Computed values

formula	space group	system	method	remark	result
Ir	R-3m, no. 166	(0001)-oriented surface, d_slab = 13.3 Å	vdW-DF-C09	-	density of states within about 0.2 eV of the Fermi level 1.232 states/eV per atom
MgRuNiAl	F-43m	-	HSE12	-	density of states within about 0.2 eV of the Fermi level 0.262 states/eV per atom; mean Fermi velocity 8.765 10⁵ m/s
MoGeSi	P4/nmm, no. 129	-	optB88-vdW	-	density of states within about 0.2 eV of the Fermi level 0.134 states/eV per atom
Nb4V2Mo3	P-3m1	(10-10) surface, 15.5 Å film	DFT-PBEsol	-	density of states within about 0.2 eV of the Fermi level 1.041 states/eV per atom
Sc6RhAs2 (scandium rhodium arsenide)	P-62m, no. 189	-	DFT-HSE06	-	density of states within about 0.2 eV of the Fermi level 0.825 states/eV per atom
Sr-Ca-Ag compound Sr2CaAg6	-	(10-10) slab, film thickness ca. 7 Å, Miller–Bravais indices {11-20} in the hexagonal parent, Cd substitution at the outermost Ag positions	DFT (LDA)	doubtful	density of states within about 0.2 eV of the Fermi level 0.666 states/eV per atom
CTa2	-	(11-20) slab, ≈8 Å thick, Ta → Nb substitution at the outermost Ta sites	DFT (LDA)	-	density of states within about 0.2 eV of the Fermi level 0.618 states/eV per atom
BaPd4Ge4 (barium palladium germanide)	I4/m, no. 87	(101)-oriented surface, d_slab = 8.3 Å	DFT-r2SCAN	-	density of states within about 0.2 eV of the Fermi level 0.378 states/eV per atom